Q: What does transition-state theory on HSE06-D3(BJ)//r²SCAN+rVV10 give for the reaction O-H* + Mo(NtBu)2(NMe2)2 → O-Mo(NtBu)2(NMe2)* + HNMe2 (Mo(NtBu)2(NMe2)2 = bis(tert-butylimido)bis(dimethylamido)molybdenum) on methylated amorphous SiO2 (a model of SiOCH), with 2.8 Si-CH3 and 1.4 OH per nm² (1.45 nm² cell, gas at 10 Pa) (remark: r2SCAN+rVV10 missed its lab check on sticking probabilities; one patch of a glass that a learned potential made; the slab may have a lower form)?
A: The log10(r$_{net}$ / s⁻¹) per site at 150 °C, competing reactions neglected is 4.2, the log10(r$_{net}$ / s⁻¹) per site at 250 °C, competing reactions neglected is 4.0, the log10(r$_{net}$ / s⁻¹) per site at 350 °C, competing reactions neglected is 3.4 and the log10(r$_{net}$ / s⁻¹) per site at 450 °C, competing reactions neglected is 2.5.